| compound | functional | ΔE (vs. P63/m phase) [meV atom⁻¹] |
|---|---|---|
| willemite-II Si₃N₄ | PET-OMAD-S+D3(BJ) (machine-learned potential) | 62.84 |